crystal & method & remark & place-exchange energy with a surface atom [eV] \\
\hline
single Cu atom adsorbed on a pseudomorphic Pd bilayer on Mo(110) & r2SCAN+rVV10 & the adatom is partly embedded, or the surface buckles under it; probably depends on the cell's size; the added element's arrangement is assumed & 0.276 \\
single Ru adatom on the Cu_0.75Pb_0.25 top layer of Cu(100) & r2SCAN+rVV10 & the adatom is metastable, as it's lower once it enters or rearranges the surface; the added element's arrangement is assumed & -1.714 \\
single Mo adatom on the Ta_0.75Ni_0.25 top layer of Ta(110) & DFT (PBEsol) & the added element's arrangement is assumed & -0.890 \\
Cu monomer on a monolayer of Ag strained pseudomorphically to W(110) & r2SCAN+rVV10 & the clean slab's structure differs between functionals; the added element's arrangement is assumed & -0.809 \\
a single Mo adatom on Co(0001) with Zr in a quarter of its top layer & RPBE & functionals disagree on its spin; the added element's arrangement is assumed & 0.052 \\
a single Cu adatom on Ru(0001) with Pb in a quarter of its top layer & DFT (PBEsol) & the added element's arrangement is assumed & -0.692 \\